Calculated properties

## clean (100)-oriented TiN surface, reaction MoO2Cl2 → MoO2Cl2* (between the inhibitors) at a full inhibitor layer of butanoic acid (bound by nPrCOOH → C4H7O2* + ½ H2; 5.6 per nm²), less one molecule per cell,, 1.78 nm² cell, gas at 10 Pa
transition-state theory on optB88-vdW//r2SCAN+rVV10 results
remark: not checked against measurements; from a constrained structure, not a true saddle; the top may be a constrained point on the way into the layer; with estimated vibrations
log10 k_r (reverse reaction, k_r in s⁻¹) at 400 °C: 4.1

## amorphous HfO₂ with 6.7 OH/nm², reaction O-H* + ZrCp(NMe2)3 → O-Zr(C5H5)(NMe2)2* + HNMe2 (ZrCp(NMe2)3 = (cyclopentadienyl)tris(dimethylamido)zirconium) at a full inhibitor layer of butanethiol (bound by BuSH + OH* → C4H9S* + H2O; 3.3 per nm²), less one molecule per cell,, 1.19 nm² cell
rev-vdW-DF2//r2SCAN+rVV10 results
remark: not checked against measurements; an unconfirmed saddle; one patch of a glass that a learned potential made
apparent activation energy relative to the separated reactants: -0.43 eV
activation energy from the adsorbed state: 0.48 eV

## bare Ru(0001), HfCl4 adsorbed on a full inhibitor layer of butyl(dimethylamino)dimethylsilane (bound by SiMe2(nBu)(NMe2) → SiC8H20N* + ½ H2; 1.9 per nm²), less one molecule per cell,, 1.57 nm² cell
transition-state theory on optB88-vdW//r2SCAN+rVV10 results
remark: not checked against measurements; with estimated vibrations
Arrhenius E_des for intact molecular desorption at 250 °C: 2.86 eV
log10 of the molecular desorption rate constant in s⁻¹ at 150 °C: -16.5
log10 of the molecular desorption rate constant in s⁻¹ at 250 °C: -10.0
log10 of the molecular desorption rate constant in s⁻¹ at 350 °C: -5.5

## bare W(110) surface, reaction [C4H9S]* + Mo(NMe2)4 → NMe2* + [C4H9S]Mo(NMe2)3 (Mo(NMe2)4 = tetrakis(dimethylamido)molybdenum) at a full inhibitor layer of butanethiol (bound by BuSH → C4H9S* + ½ H2; 6.1 per nm²), less one molecule per cell,, 1.48 nm² cell, gas at 10 Pa
transition-state theory on rev-vdW-DF2//r2SCAN+rVV10 results
remark: not checked against measurements; from a constrained structure, not a true saddle; the final products' energy is unknown; the reference layer relaxed to a lower form; with estimated vibrations
log10 of the site-normalised net rate (s⁻¹) at 150 °C, parallel reactions not considered: -70.3
log10 of the site-normalised net rate (s⁻¹) at 250 °C, parallel reactions not considered: -58.1
log10 of the site-normalised net rate (s⁻¹) at 350 °C, parallel reactions not considered: -49.7